AlN, layered hexagonal, buckling suppressed by constraint, cation-site dopants Ca (8.33%) and Zr (8.33%), wz (0001) in-plane lattice, ε∥ = -2%, 1 SQS, Al40Ca4Zr4N48
functional: r2SCAN+rVV10
unit-cell volume per cation site: 20.24 Å3
c-to-a ratio: 1.506
mean biaxial stress (tension positive): -38.2 GPa

MgO in Fm-3m, cubic, nickel-for-magnesium substitution, charge +2, atom: O with 1 Ni at 1.93 Å and 5 Mg at 2.12 to 2.35 Å, 1.9 Å from the defect
functional: r2SCAN ΔSCF
remark: such values missed their lab check
initial-state term of ΔEB(O 1s) (defective minus perfect crystal): 2.04 eV

amorphous oxide of Ga and Zn in the atomic ratio 5:1, O atom (bonded to 3 Ga; 3.15 Å from the defect) at interstitial H (charge -1; as H on metal; nearest metals Ga at 1.6 Å, Ga at 2.6 Å, Ga at 2.7 Å, Ga at 2.8 Å and Zn at 2.9 Å)
functional: r2SCAN meta-GGA
remark: such values missed their lab check; a learned potential made the glass; usually not the lowest form at this charge
electric quadrupole coupling constant C_Q of the O-17 nucleus: 4.40 MHz
EFG asymmetry parameter η: 0.87

amorphous oxide of In and Zn in the atomic ratio 1:2, H atom (neighbours In at 1.90 Å (which has 5 O), In at 1.94 Å (5 O); nearest O at 2.50 and 2.58 Å) at an O vacancy holding one H (charge +1; as H on metal; the missing O was bonded to 2 In and 2 Zn; nearest metals Zn at 1.9 Å, In at 2.0 Å, Zn at 2.3 Å, In at 2.4 Å and Zn at 3.3 Å)
functional: LAK on r2SCAN geometries
remark: such values missed their lab check, which had only other elements; a learned potential made the glass
²H quadrupole coupling constant C_Q: 0.066 MHz
EFG asymmetry parameter η: 0.10

(110) face of GaP, otherwise bare, reaction H* + H* → H2(g) (recombinative desorption) at two top atoms that face each other across a trough (Ga-H and P-H), cell area 1.25 nm²
functional: r2SCAN+rVV10
remark: this method missed its lab check on barriers
activation energy: 0.77 eV

cubic diamond (C), sulfur–vacancy pair, μ_tot(q = -1) = 1 μB, μ_tot(q = -2) = 0 μB
functional: HSE06 + one-dimensional multiphonon theory
remark: other routes probably dominate; such values missed their lab check badly, and real capture can be far faster
electron capture cross-section σn at 300 K via direct multiphonon emission, defect charge q = -1 before capture: 1.8e-20 cm²
electron capture cross-section σn at 150 K via direct multiphonon emission, defect charge q = -1 before capture: 1.7e-21 cm²
electron capture cross-section σn at 450 K via direct multiphonon emission, defect charge q = -1 before capture: 6.4e-20 cm²
Cn (300 K, direct multiphonon capture, defect charge q = -1 before capture): 3e-13 cm³/s
apparent activation energy for thermally activated electron capture, from σn(T) near 300 K, capture at charge -1: 0.08 eV

interstitial O atom in the subsurface layers of the Al/Ru-terminated RuAl(110) slab, weakest-bound O at 5.3 atoms/nm² (4/cell), most stable subsurface site at depth ≤ 2.15 Å, others still adsorbed
functional: rev-vdW-DF2
z(O) − z(top atoms of clean surface): -0.74 Å
nearest-neighbor O–Al distance: 1.87 Å
nearest-neighbor O–Ru distance: 2.15 Å
d(O–O) to the nearest other atom of the adlayer: 2.70 Å
net charge on oxygen (Bader partitioning): -1.36 e

aluminum and vanadium co-doped HfO2, antipolar orthorhombic phase (Pbca), at 3.12% and 3.12% of cation sites, respectively, σ = 0, single SQS configuration, Hf30AlVO64
functional: r2SCAN+rVV10
remark: not checked against measurements
shortest pseudocubic lattice parameter: 4.973 Å
middle pseudocubic lattice parameter: 5.031 Å
maximum pseudocubic lattice parameter: 5.193 Å

atomic N on a single PtS2 sheet (1T polytype, isolated adatom)
functional: rev-vdW-DF2
remark: not checked against measurements; the adatom is metastable, as it's lower once it enters or rearranges the surface
adatom adsorption energy E_ads (gas-phase atom as zero, negative if bound): -2.600 eV

monoclinic HfO2(001)/amorphous SiO2 stack, O atom (bonded to 2 Hf at 1.90 to 1.94 Å with an angle of 137°; 2.7 Å from the defect's centre; 0.9 Å into the monoclinic HfO2 from the interface) at an O vacancy (charge 0; 3.5 Å into the monoclinic HfO2 from the interface) in a stack
functional: HSE06 hybrid DFT
remark: one small model of the interface
IAO partial charge on O in the ground state: -0.67 e

otherwise hydrogen-terminated Si(110) surface, band of the wag of SiH2 bonded to Cl and Ge (one mode per cell) at the reacting site after the step SiH2Cl2(g) → SiH2Cl* + Cl* (at two bonded surface atoms (bare Si and bare Ge)), 1.3 nm² surface cell
functional: rev-vdW-DF2
remark: the product may have lower forms
harm. freq.: 776 cm⁻¹

wurtzite AlN in P63mc, hexagonal, magnesium-for-aluminum substitution next to hydrogen in an interstitial position, charge -1, spin 1/2, about Cs symmetry, nucleus: N with 4 Al at 1.87 to 1.92 Å and 1 H at 2.14 Å, 2.14 Å from the atom with the most spin
functional: PBEsol on HSE06 geometries
remark: this charge is never the stable one
¹⁴N Fermi contact hyperfine constant: 9.80 MHz
dipolar hyperfine coupling T of ¹⁴N (A∥ = A_iso + 2T): 2.77 MHz
e²Qq/h (¹⁴N): -0.12 MHz
local spin population from Voronoi analysis: 0.051 electrons

hexagonal BN, boron on the nitrogen site next to boron on the nitrogen site, at the measured lattice, charge -1, spin 1/2, about Cs symmetry, nucleus: N with 3 B at 1.44 to 1.45 Å, 3.61 Å from the atom with the most spin, mean of 2 alike
functional: PBEsol on HSE06 geometries
¹⁴N Fermi contact hyperfine constant: 1.16 MHz
dipolar hyperfine coupling T of ¹⁴N (A∥ = A_iso + 2T): 0.42 MHz
e²Qq/h (¹⁴N): 0.11 MHz
local spin population from Voronoi analysis: 0.009 electrons

amorphous In-Ga-Zn oxide (In:Ga:Zn = 1:1:4), Zn atom (bonded to 4 O; 3.49 Å from the defect) at an O vacancy holding one H (charge +1; as H on metal; the missing O was bonded to 2 Ga and 2 Zn; nearest metals Ga at 1.8 Å, Ga at 1.9 Å, Zn at 2.5 Å, Zn at 2.7 Å and Zn at 3.3 Å)
functional: LAK on r2SCAN geometries
remark: such values missed their lab check; a learned potential made the glass; includes a lasting rearrangement of the glass
⁶⁷Zn quadrupole coupling C_Q (eQV_zz/h): 14.4 MHz

reaction [Hg(C2HO4)(H2O)5]⁺ ⇌ [Hg(C2O4)(H2O)3] + 2 H2O + H⁺ in aqueous solution, ligand, in any protonation state: oxalate
functional: PBE0-D3(BJ)/SMD//B3LYP-D4 with no outer waters and a literature proton hydration energy
remark: the same calculation in ωB97M-V/SMD missed its lab check; the method's mean absolute error on like measurements is 4.1 log units
acid dissociation exponent at 25 °C: -0.3

decomposition of surface-bound CH3C(CH3)OH to surface-bound CH3C(CH2)OH and hydrogen adatom on W(110)
functional: harmonic transition-state theory on r2SCAN+rVV10//rev-vdW-DF2
remark: the same calculation in rev-vdW-DF2 missed its lab check on barriers
log10 of the forward rate coefficient in s⁻¹ at 200 °C: 10.5
log10 of the forward rate coefficient in s⁻¹ at 300 °C: 10.9
log10 of the forward rate coefficient in s⁻¹ at 400 °C: 11.3
log10 of the backward rate constant in site⁻¹ s⁻¹ at 300 °C and unit coverages: 0.1

TaCl5 + bare wurtzite ZnO(10-10) system, adsorbed without dissociation, 0.75/nm²
functional: r2SCAN+rVV10
remark: at best metastable, as a reacted form is lower in r2SCAN+rVV10; a bond of the surface opens
net Bader charge of the adsorbate: -0.17 e
vacuum level shift upon adsorption: 0.86 eV

wurtzite BeO, interstitial potassium diffusion, path: the lowest for long-range travel within one plane, charge +1
functional: HSE06 hybrid DFT
remark: not checked against measurements
lowest principal value of the migration dipole tensor, P_saddle − ⟨P_ground⟩ with the ground state averaged over its orientations (positive when it dilates the lattice): -10.3 eV
intermediate principal value of the saddle-point elastic dipole tensor relative to the orientation-averaged ground state (positive = expansive): -7.5 eV
largest principal value of the saddle-point elastic dipole tensor relative to the orientationally averaged ground-state dipole tensor (positive for lattice expansion): 18.5 eV

amorphous In-Ga-Zn oxide (In:Ga:Zn = 1:2:1), Ga atom (bonded to 4 O; 3.52 Å from the defect) at an O vacancy (charge +2; the missing O was bonded to 1 In, 1 Ga and 2 Zn; nearest metals Ga at 2.5 Å, In at 2.6 Å, Zn at 2.6 Å, Zn at 3.4 Å and Ga at 3.5 Å)
functional: HSE06 on r2SCAN geometries
remark: such values missed their lab check; a learned potential made the glass
⁷¹Ga quadrupolar coupling constant C_Q: -22.9 MHz

wet-etch step in which aqueous H2O2 breaks the Al-O bond of the Al2O3 cluster model Al(OH)2(H2O)-OAl(OH)2(H2O) while keeping its own O-O bond, plus 3 explicit H2O, etchant conc. 1 M, route beginning with attachment of the incoming group to the metal
functional: LC-ωPBE-D3(BJ)/SMD//B3LYP-D4
remark: this method missed its lab check; the change with temperature is unreliable; the metal has fewer neighbors than in many solids, so may react far more easily than its film; the metal may hold too few waters; ωB97M-V's barriers on metals are below measured ones; forms with a further bridge, which can be much lower, were left out
common logarithm of the transition-state theory (TST) rate per bond per second in 1 molar etchant at 80 °C: 5.1

F-terminated m-HfO2(-111) (18.3 F nm⁻²), surface F atom (bonded to 2 Hf; 0.3 Å below the adsorbate-free surface's top heavy atom; one of 2 alike) beside intact adsorbed Si(OEt)4, 0.76 nm⁻² coverage
functional: PBEsol ΔSCF on r2SCAN+rVV10 geometries
remark: its lab check passed, but had no case like this; the surface is metastable, as it has a lower form; a bond of the surface opens
F 1s core-level binding energy (CLBE, from the surface's pre-adsorption vacuum level, aligned to one measured peak): 692.44 eV

a-Al2O3-coated a-InGaZn4O7, O atom (bonded to 2 Al at 1.84 to 1.85 Å and 1 In at 2.13 Å; 3.7 Å from the defect's centre; 1.6 Å into the amorphous Al2O3 from the interface) at an O vacancy with added 2 H (charge +4; 0.3 Å into the amorphous InGaZn4O7 from the interface) in a stack
functional: HSE06 ΔSCF
remark: atoms' shifts narrowly missed their lab check; one small model of the interface; includes a wider rearrangement of the stack; an unsure alignment; atoms move off their sites; the passivant doesn't stay bonded at the defect
O 1s CLS vs. mean BE inside defect-free a-Al2O3: 0.74 eV

amorphous Ta3N5, reaction Ta-N + H2S → Ta-SH + H-N of one molecule with one Ta-N bond, at one 2.06 Å bond picked for a low transition state, with the attacked Ta bonded to 6 N, and the leaving N to 3 Ta at angles of 100° and 144° to the bond, in the product
functional: r2SCAN+rVV10
remark: a learned potential made the glass; other bonds change too; the molecule falls apart with no barrier; the search may have missed a lower form
partial charge of the attacked tantalum from Bader analysis: 2.57 e
Bader charge on the leaving N atom: -1.53 e
QTAIM charge of the molecule's S atom: -0.53 e
net Bader charge on the transferring H: 0.41 e

gas-phase dissociative ionization e⁻ + BCl2(SMe) → BCl2 + SMe⁺ (rearranged) + 2 e⁻
functional: PBE0-D3(BJ)//ωB97X-D3(BJ)
remark: not checked against measurements
thermodynamic threshold energy at 0 K: 12.35 eV

Ruddlesden-Popper phase Sr4Ti3O10 with 2 Pb substituted for Sr in a cell of 2 formula units, lowest-energy configuration in the search, zero-stress geometry, symmetry P-1
functional: r2SCAN+rVV10
remark: not checked against measurements
largest deviation of O from its ideal lattice site: 0.36 Å

Ni at the Σ11 (113)[1-10] symmetric tilt grain boundary in bcc Mo, one solute per 0.99 nm² of GB, occupying the most loosely packed Mo site
functional: r2SCAN meta-GGA
remark: this method missed its lab check
dopant or impurity segregation energy, bulk Mo substitutional site as zero (negative if trapped): -0.11 eV

Al3Ta in I4/mmm, tetragonal, D0₂₂, equal biaxial tensile strain within the (110) plane, zero stress along the plane normal
functional: RPBE
mean in-plane Cauchy stress at a biaxial strain of 0.8%: 2.46 GPa
mean in-plane Cauchy stress at a biaxial strain of 2%: 5.79 GPa
mean in-plane Cauchy stress at a biaxial strain of 4%: 10.5 GPa
mean in-plane Cauchy stress at a biaxial strain of 6%: 14.1 GPa
mean in-plane Cauchy stress at a biaxial strain of 8%: 17.0 GPa
mean in-plane Cauchy stress at a biaxial strain of 10%: 19.1 GPa

wurtzite GaN in P63mc, Nb on Ga's site, charge 0, spin 1, about C3v symmetry, nucleus: N with 4 Ga at 1.94 to 1.95 Å, 4.44 Å from the atom with the most spin, mean of 6 alike
functional: r2SCAN on HSE06 geometries
e²Qq/h (¹⁴N): -0.11 MHz
local spin population from Voronoi analysis: 0.003 electrons

hydrogen-terminated germanium (111) with one Ge-H bond per top-layer atom, etch step (*Ge)GeCl3 + HCl(g) → *GeH + GeCl4(g) (HCl breaking the last Ge-Ge back bond), cell area 1.25 nm²
functional: r2SCAN+rVV10
zero-point vibrational energy (ZPVE) correction to the barrier height from the adsorbed state: -0.07 eV
ΔZPE (separated reactants → TS): -0.04 eV
ZPE correction to the reactant adsorption energy: 0.03 eV
ΔZPE of reaction (isolated reactants to isolated products): 0.04 eV

diffusion of the pair of substitutional Si and a vacancy on Al sites along the Σ5 (310)[001] symmetric tilt grain boundary in CsCl-type IrAl
functional: GGA-PBEsol
remark: not checked against measurements
migration barrier Em, [001] direction: 1.26 eV
migration barrier Em, [1-30] direction: 3.83 eV
lowest-direction migration energy relative to bulk: -1.31 eV
migration barrier in the easiest direction minus the bulk's, plus the segregation energy: -1.60 eV

uncovered InAs (110) crystal face, etch step HCl(g) → Cl (on 1 In) + H (on 1 As) (HCl splitting its H-Cl bond, starting over In and As), cell area 1.57 nm²
functional: HSE06-D3(BJ)//r2SCAN+rVV10
remark: not checked against measurements
activation energy Ea with respect to the adsorbed reactant state: 0.03 eV
E(TS) − E(separated reactants): -0.54 eV
backward activation energy Ea,b: 0.51 eV

amorphous oxide of In and Zn in the atomic ratio 2:1, O vacancy with one H 2.7 Å away (charge 0; as H on metal; the missing O was bonded to 3 In; the metals nearest to the vacant site are In at 1.7 Å, Zn at 2.4 Å, In at 2.5 Å, Zn at 2.5 Å and Zn at 3.2 Å)
functional: LAK on r2SCAN geometries
remark: not checked against measurements; a learned potential made the glass; the structure isn't a minimum in HSE06; it may ionize in a larger cell; this form is never the stable one in HSE06
overall ESR hyperfine broadening from In, Ga and H nuclei (standard deviation σ): 368.5 mT
overall ESR hyperfine broadening from In, Ga and H nuclei (standard deviation σ, single dominant nucleus excluded): 18.0 mT
participation ratio (PR) of the spin density as a fraction of a roughly 170-atom cell: 0.038